r2SCAN gives Mg substituting for In at the TiN(001)/InP(001) interface (impurity sheet density 0.72×10¹⁴ cm⁻²) (remark: a nearly equal site gives another shift; the Fermi level reaches a band edge; an idealized interface; this method failed its lab check on Si and Ge) an n-SBH shift relative to the undoped interface of 0.40 eV. r2SCAN gives Sc in place of Ni at the interface of NiSi(100) on Si(111) (1.3×10¹⁴ per cm²) (remark: another sort of site lies lower; an idealized interface; this method failed its lab check) an n-SBH shift relative to the undoped interface of 0.08 eV. r2SCAN gives H interstitial at the Ti5Si3/Si interface with Ti5Si3(0001) ∥ Si(111) (impurity sheet density 0.49×10¹⁴ cm⁻²) (remark: an idealized interface; this method failed its lab check) an n-SBH shift relative to the undoped interface of -0.01 eV. r2SCAN predicts that B in place of Si at the interface of NiSi2(001) on Si(001) (1.69×10¹⁴ per cm²) (remark: a nearly equal site gives another shift; an idealized interface; this method failed its lab check) has an n-SBH shift relative to the undoped interface of 0.33 eV. r2SCAN gives Sb_Si substitutional impurity at the ZrSi(001)∥Si(111) interface (impurity sheet density 1.95×10¹⁴ cm⁻²) (remark: the Fermi level reaches a band edge; an idealized interface; this method failed its lab check) an n-SBH shift relative to the undoped interface of -0.16 eV. HSE06 predicts that B_Ge substitutional impurity at the NiGe(010)∥Ge(001) interface (impurity sheet density 1.55×10¹⁴ cm⁻²) (remark: a coarse k-mesh; an idealized interface; the same calculation in r2SCAN failed its lab check) has an n-SBH shift relative to the undoped interface of 0.05 eV. r2SCAN predicts that Sb in place of Ge or Si at the interface of C49-TiSi2(010) on Si0.5Ge0.5(001) (0.81×10¹⁴ per cm²) (remark: an idealized interface; this method failed its lab check) has an n-SBH shift relative to the undoped interface of 0.03 eV. HSE06 predicts that copper interstitial at the interface between CoSi2(001) and Si(001), sevenfold structure (impurity sheet density 1.69×10¹⁴ cm⁻²) (remark: another sort of site lies lower; a lone dopant may differ; an idealized interface; the same calculation in r2SCAN failed its lab check) has an n-SBH shift relative to the undoped interface of -0.01 eV.